Simulation summary

Formula & Symmetry & Functional & Remark & E$_{mix}$ (ref. CsCl and CsI, both Pm$\bar{3}$m) [meV/atom] \\
\hline
ordered CsI$_{0.25}$Cl$_{0.75}$ & Im$\bar{3}$m & LAK & doubtful: it includes the strain energy of another functional's geometry & 49.91 \\